Simulation summary

* U4Tc7Ge6(100) (Im-3m), half a plane of U4Tc2 termination above Ge: DFT-r2SCAN moment within spheres of topmost atoms (U) 1.66 μB, moment within spheres of topmost atoms (Tc) 0.30 μB
* LiNb3O8 (P21/c), (101) surface, ending in 4 O over 4 O and LiNb3, from the bulk band edges: DFT-r2SCAN ionization potential 8.80 eV
* C16H26Cu2N4O12 (P-1), (010) surface, ending in H (out of H2O) over 2 H (out of 6 H), C, H (out of H2O), H, C, H (out of HO), C and CO2, from the bulk band edges: DFT-HSE06 ionization potential 6.31 eV
* BaSrTi2O6(101) (P4/mmm), half a plane of BaO termination above TiO2: DFT-r2SCAN theoretical gap at face 2.21 eV